DFT results

compound & symmetry & system & functional & remark & cell volume per atom [Å^3/atom] \\
\hline
CuNiCo & #156 & under 8 GPa & PET-OMat-S (machine-learned potential) & - & 10.7 \\
Ga2Al2In2Te5Se & #8 & - & rev-vdW-DF2 & - & 31.6 \\
Sn3Si2GeN8 & #8 & under 10 GPa & PBEsol & - & 10.5 \\
LaRuRhPt3 & Imma & - & r2SCAN & - & 18.1 \\
Ni8Pt2Co & #12 & +1% biaxial strain parallel to (010) & EAM (force field) & - & 11.4 \\
In3GaAl4SbAs7 & Pm & +2.4% biaxial strain in the (100) plane & PBEsol & - & 26.2 \\
HgEu2SeTe2 & #139 & - & HSE06 & doubtful: it relaxed to a cell whose proportions differ from the given one's by over 8% & 33.1 \\
Nb6MnMg & Pm-3 & - & rMS-RPBEl & - & 17.1 \\
Pd4Fe3Si & #139 & - & HISS & not the ground state & 14.4 \\
ZrCo6Ge4Si2 & P-6m2 & +3% biaxial strain in the (0001) plane & PBEsol & - & 13.0 \\
Sn2ZrBaO7 & #5 & - & SevenNet-0 (machine-learned potential) & - & 17.0 \\
Ag2YbLiP2 & #164 & - & LDA & - & 16.1 \\